Computed values

[hybrid DFT (HSE06)] Li3SrCaPN4 (space group P21/m): theoretical band gap = 3.47 eV
[hybrid DFT (HSE06)] magnesite (MgCO3) (space group R-3c): theoretical band gap = 7.16 eV
[hybrid DFT (HSE06)] monoclinic La4O4NF (space group No. 10): theoretical band gap = 3.14 eV
[hybrid DFT (HSE06)] triclinic Ba7ZnIr8F48 (space group No. 1): theoretical band gap = 1.93 eV
[hybrid DFT (HSE06)] monoclinic Pb11In6SnTe12I6 (space group No. 8): theoretical band gap = 0.43 eV
[hybrid DFT (HSE06)] rhombohedral Ca7Sb8O27 (space group No. 160): theoretical band gap = 0.80 eV
[hybrid DFT (HSE06)] rock-salt zinc monoxide: theoretical band gap = 2.72 eV [lab value: ZnO (phase not stated): band gap 3.2 eV (probably optical gap)]
[hybrid DFT (HSE06)] Al3BC (space group P63/mmc): theoretical band gap = 0.00 eV
[DFT (r2SCAN)] trigonal TaPd6Cu2 (space group No. 162): theoretical band gap = 0.00 eV
[DFT (r2SCAN)] hexagonal Ti14Ge3N12 (space group No. 187): theoretical band gap = 0.00 eV
[r2SCAN+U] rhombohedral La2AlCrO6 (space group No. 148): theoretical band gap = 3.45 eV
[hybrid DFT (HSE06)] orthorhombic La3AlS6 (space group No. 36): theoretical band gap = 3.10 eV
[hybrid DFT (HSE06)] orthorhombic Tl3InO6 (space group No. 73): theoretical band gap = 0.64 eV
[DFT (r2SCAN)] half-Heusler YPdSb (space group F-43m): theoretical band gap = 0.29 eV
[HSE06+D3] B17PN18 (space group P3m1): theoretical band gap = 3.99 eV
[hybrid DFT (HSE06)] cubic ordered In0.9375Al0.0625N (space group No. 217): theoretical band gap = 0.73 eV
[r2SCAN+rVV10] Li2Al2GeTe6 (space group C2): theoretical band gap = 1.15 eV
[r2SCAN+U] rhombohedral Cu2MoO4 (space group No. 148): theoretical band gap = 1.44 eV
[hybrid DFT (HSE06)] Cd14SiTe16 (space group I-42m): theoretical band gap = 1.31 eV
[hybrid DFT (HSE06)] rhombohedral HgPdF6 (space group No. 148): theoretical band gap = 3.67 eV
[hybrid DFT (HSE06)] triclinic CH3NH3TlGe2Cl6 (space group No. 1): theoretical band gap = 3.80 eV
[hybrid DFT (HSE06)] triclinic Ca3V12O29(BO3) (space group No. 1): theoretical band gap = 1.85 eV
[r2SCANh] triclinic Li11ScZr4Nb4Te8O48 (space group No. 1): theoretical band gap = 2.50 eV
[hybrid DFT (HSE06)] GdYSc3GaO6(O2)3 (space group P1): theoretical band gap = 5.14 eV